Computed values

TaNbN₂ (space group Pmm2)
functional: DFT (PBEsol)
mean atomic volume: 10.6 Å³/atom

HfSi₇C₈ (space group P3m1)
functional: GFN1-xTB (tight binding)
mean atomic volume: 11.9 Å³/atom